the reaction Ni(dmap)2* → Ni(CH3N(CH3)CHCH(CH3)O)(dmap)* + H* on Ni/Si-terminated NiSi(111), dmap: 1-dimethylamino-2-propoxide by rev-vdW-DF2 (remark: the barrier may be far too high, as the path may not begin at the reactant's lowest pose) => abs(ν_imag) at the TS, rigid slab 1191 1/cm, net charge on the adsorbate at the saddle point (Bader partitioning) -2.04 e, zero-point vibrational energy correction to the forward reaction barrier -0.17 eV
fragmentation of surface-bound AlH(CH3)2 into AlH(CH3) and CH3 adsorbates on Al-terminated RuAl(100) after preadsorption of 22.3 × 10¹⁴ Ru atoms/cm², slab area 1.07 × 10⁻¹⁴ cm² per cell by rev-vdW-DF2 (remark: the layer has a lower arrangement that the search missed; the program warned about an electronic state; the layer is metastable; further bonds break past the saddle) => abs(ν_imag) at the TS, rigid slab 107 1/cm, net charge on the adsorbate at the saddle point (Bader partitioning) 0.71 e, zero-point vibrational energy correction to the forward reaction barrier -0.03 eV